Simulation summary

| compound | space group | functional | remark | energy of formation [eV/atom] |
|---|---|---|---|---|
| Ge1 Ni1 Pt1 Si1 | Pmn21 | PET-OMat-S (machine-learned potential) | - | -0.44 |
| bismuth scandate | R3c | GGA-PBEsol | - | -2.46 |
| Cl1 In1 Na1 P1 | P-6m2 | revPBE | doubtful: it includes the strain energy of another functional's geometry | -0.34 |
| ordered SnS1.4Se0.6 | P3m1 | BLYP | doubtful: it includes the strain energy of another functional's geometry | -0.20 |